First-principles data

formula & system & functional & smallest-magnitude principal value of the ¹³C hyperfine tensor [MHz] & principal ¹³C hyperfine coupling constant of intermediate magnitude [MHz] & A(¹³C) principal value (largest in magnitude) [MHz] & core polarisation term of the ¹³C isotropic HFCC [MHz] \\
\hline
cubic diamond (carbon) & pair made of Mg on a lattice site and H in an interstitial position, charge 0, spin 1/2, about Cs symmetry, nucleus: C with 4 C at 1.50 to 1.60 Å and 1 Mg at 2.01 Å, 1.53 Å from the atom with the most spin, mean of 2 alike & HSE06 & -7.23 & -11.1 & -12.0 & 0.27 \\